Computed values

When Ba<sub>2</sub>GeO<sub>2</sub>Te<sub>2</sub> (space group No. 11) is calculated with PBEsol, the calculated smallest direct gap is 0.743 eV.
When HfPdCuSi2 (space group I-4m2) is calculated with PBEsol, the formation energy is -0.65 eV per atom.
We ran HSE06 on a (10-10) film of YNb<sub>2</sub>B<sub>6</sub> (~14 Å thick ({11-20} of the parent hexagonal lattice), outermost Nb replaced by Cr) and found that its calculated band gap is 0.00 eV.
When TaIrSi (110) (space group No. 62) (9.7-Å-thick slab) is calculated with r2SCAN+SOC, the calculated band gap is 0.00 eV.
We ran HISS on NbSiC<sub>2</sub> (space group No. 31) and found that its density of states within about 0.2 eV of the Fermi level is 0.281 states/eV per atom.
We ran r2SCAN on CaMg<sub>3</sub>Zn (010) (space group No. 11) (8.5-Å-thick slab) and found that its surface energy is 0.77 J/m².
We ran r2SCAN on ZrRu<sub>2</sub>Si<sub>2</sub> (100) (space group No. 139) (4.1-Å-thick slab) and found that its calculated band gap is 0.00 eV.
We ran r2SCAN on Ru<sub>6</sub>Al<sub>5</sub>P (space group No. 71) and found that its lattice constant a is 4.182 Å, its lattice constant b is 5.939 Å and its lattice constant c is 12.55 Å.
When a sheet of Sc2PTe2 (space group R-3m) (1 layer) is calculated with vdW-DF-C09 (remark: doubtful: it includes the strain energy of another functional's geometry), the formation energy is -1.14 eV per atom.
When WPt<sub>5</sub> (10-10) (space group No. 155) (4.2-Å-thick slab) is calculated with LDA, the density of states within about 0.2 eV of the Fermi level is 0.896 states/eV per atom.
We ran PBEsol on a Sn dopant on a Bi site (Sn<sub>Bi</sub>) in Ba<sub>2</sub>Bi (space group No. 139) (Sn doping level: 25%) and found that its density of states within about 0.4 eV of the Fermi level is 0.569 states/eV per atom.
Experiment gives YN (Fm-3m) a band gap of 1.5 eV. When rock-salt YN is calculated with WC (remark: doubtful: the gap is so narrow that the bands may be crossed or inverted), the calculated band gap is 0.09 eV.
When TiNb4Mo5 (space group P4/mmm) is calculated with r2SCAN+rVV10+SOC, the calculated band gap is 0.00 eV.
When In substituting for Si in RuNi3Si8 (space group Fmmm) (1 in 16) is calculated with r2SCAN, the substitution energy is 1.25 eV.
We ran r2SCAN+D3(BJ) on Cl substituting for S (next to 1 Nb and 2 Ta) in TaNb2WS8 (space group Pmm2) (1 in 16) and found that its substitution energy is -0.82 eV.
We ran r2SCAN on an Au dopant on a Cu site (Au<sub>Cu</sub>) in Hf<sub>4</sub>RhCu (space group No. 123) (1 in every 4 substituted) and found that its density of states within about 0.4 eV of the Fermi level is 0.624 states/eV per atom.